Simulation summary

Calculations on La2Y2O4I3Br in I4mm, No. 107 with HSE06+D3 yield a density of 5.453 g/cm³, a mean distance to the nearest neighbour of 2.645 Å, a lattice constant a of 5.644 Å, a lattice constant c of 18.74 Å and a mean distance from the Y site to its 4 nearest neighbours of 2.255 Å.